DFT results

Formula	Space group	experiment	Method	Remark	Heat of formation [eV/atom]
Ru7IrNi2	P3m1	-	LDA	doubtful: it includes the strain energy of another functional's geometry	0.07
GeSc2S4	I-4m2	-	r2SCAN	-	-1.53
ferruccite (NaBF4)	-	formation enthalpy = -1844.7 kJ/mol (298 K)	r2SCAN	-	-3.17
C5H5N3Te	P-1	-	MS1	doubtful: it includes the strain energy of another functional's geometry	0.07
ZrNbSi2As2	P4mm	-	PBEsol	-	-0.77
Ba2In2O5	C2/m	-	PBEsol	-	-2.11
TiMo3S2Se6	P3m1	-	vdW-DF-cx	doubtful: it includes the strain energy of another functional's geometry	-0.86
Rb2Ga2PbSn	P4mm	-	TM	doubtful: it includes the strain energy of another functional's geometry	-0.16
BaSiSe3	C2/m	-	HSE06	-	-1.28
C14H14Cl2N2OZn	P-1	-	r2SCAN+D3(BJ)-ATM	-	-0.25
NpCuS2	P21/c	-	LDA	-	-0.94
Hf2Pt2Se5Te3	Pm	-	rev-vdW-DF2	-	-0.69
AuAgCl6	P312	-	AM05	doubtful: it includes the strain energy of another functional's geometry	-0.13
SnTe2	P63mc	-	rev-vdW-DF2	-	-0.12
Y2ScInSb4	I-4m2	-	r2SCAN	-	-0.89
In2GeS	Pmn21	-	PET-OMat-S+D3(BJ) (machine-learned potential)	-	-0.20